DFT results

According to r2SCAN+rVV10, SnNa₂Sb₂ (space group I4̄2d) has a density ρ of 4.23 g/cm3, an E_compound − E_competing phases of 37 meV per atom and an atomization energy per atom of 2.59 eV atom⁻¹.